We ran PBEsol on the band of the antisymmetric C-H stretch of CH3 bonded to two Al (the higher in wavenumber of 2 such; one mode per cell) at the reacting site after the step O-SiMe3* + Al2Me6 → O-Al2Me5* + SiMe4 (earlier: SiMe3(NMe2) binds at O-H and loses NMe2 as HNMe2) on α-cristobalite SiO2(101) with a single-silanol density of 4.9 nm⁻² (cell area 1.6 nm²) (remark: the product may have lower forms) and found that its average bond length for the stretching mode is 1.103 Å.